Computed values

reaction RuO(tmm)* → Ru(tmm)* + O* on Ru(0001), tmm: trimethylenemethane; rev-vdW-DF2 (remark: this method missed its lab check; the saddle has no imaginary mode on a rigid slab); intrinsic activation energy of the surface step, from the adsorbed reactant: 0.50 eV
the reaction SiH4* → SiH3* + H* on Mo(110) precovered with 5.3 Cl per nm², 1.12 nm² cell; RPBE//rev-vdW-DF2 (remark: the layer rearranges into a higher form than its reference, and a lower one may exist; it may split as it lands); intrinsic activation energy of the surface step, from the adsorbed reactant: 0.04 eV
surface reaction OH(ads) → H(ads) + O(ads) on Rh(111); optB88-vdW//rev-vdW-DF2 (remark: the same calculation in rev-vdW-DF2 missed its lab check); intrinsic activation energy of the surface step, from the adsorbed reactant: 1.05 eV
*IrCl3 → *IrCl2 + *Cl over Ir(111); rev-vdW-DF2 (remark: this method missed its lab check; it probably has a faster way to split); intrinsic activation energy of the surface step, from the adsorbed reactant: 0.32 eV; TS energy vs. gas-phase reactant: -4.34 eV
C2H2* → CHC* + H* on the Si-terminated (10-11) surface of hexagonal MoSi2; r²SCAN+rVV10//rev-vdW-DF2 (remark: the same calculation in rev-vdW-DF2 missed its lab check); intrinsic activation energy of the surface step, from the adsorbed reactant: 1.45 eV; TS energy vs. gas-phase reactant: -1.54 eV